1. AgGa$_2$AsSe$_2$ (space group I-4m2, No. 119), (100) surface plane, t$_{film}$ = 4.0 Å: DFT (PBEsol) conduction band minimum below the vacuum level 4.31 eV
2. Ge$_2$BiInTe$_5$ (space group P3m1, No. 156), Al$_{\mathrm{In}}$, sublattice concentration 1/4: rVV10 near-Fermi-level density of states (DOS, window half-width ≈ 0.4 eV) 0.303 states/eV per atom
3. HfAsP (space group P4/nmm, No. 129), (100) surface plane, t$_{film}$ = 7.2 Å: DFT (r2SCAN) (remark: doubtful) near-Fermi-level density of states (DOS, window half-width ≈ 0.2 eV) 0.490 states/eV per atom
4. Fe5CoNi4, (110) film, about 8 Å thick ({310} on the underlying tetragonal axes), with Pd for the outermost Fe: DFT (PBEsol) work function φ 4.48 eV
5. intermetallic ScRhAu$_2$ (space group P4/mmm, No. 123), Lu$_{\mathrm{Sc}}$, sublattice concentration 1/8: hybrid DFT (HSE06) substitution energy -0.01 eV
6. Ta3WSeTe7 (space group Cm): MS-PBEl (remark: doubtful: the cell's symmetry or starting geometry may have kept it from a lower structure) near-Fermi-level density of states (DOS, window half-width ≈ 0.4 eV) 0.585 states/eV per atom
7. chalcopyrite silver aluminium sulfide (space group I-42d, No. 122), Sc$_{\mathrm{Al}}$, doped with 6.25% scandium: hybrid DFT (HSE06) lattice parameter a 5.746 Å, lattice constant c 10.46 Å, mean distance between the dopant and its 4 nearest neighbours 2.429 Å, volume change per atom 0.880 %
8. intermetallic Pt$_2$CuAl (space group P4/mmm, No. 123), In$_{\mathrm{Pt}}$, sublattice concentration 1/16: r2SCAN+SOC near-Fermi-level density of states (DOS, window half-width ≈ 0.4 eV) 0.241 states/eV per atom